Calculated properties

## V_N near the SiO2/GaN(1-100) interface, 6.2 Å into the GaN from interface 1, at a site bonded to 4 Ga
HISS results
remark: one site in one model; shallow levels aren't counted
energetically favoured charge state with E_F at the top of the GaN valence band: 3 e
stable charge state at the CBM of GaN: -1 e

## nitrogen-vacancy–hydrogen complex near the interface of Si3N4-capped polar GaN, 1.2 Å into the amorphous Si3N4 from interface 1, the Ga face, (0001), of GaN against Si3N4
TASK results
remark: one site in one model; shallow levels aren't counted; the passivant doesn't stay bonded at the defect
energetically favoured charge state with E_F at the top of the GaN valence band: 2 e
stable charge state at the CBM of GaN: 0.00 e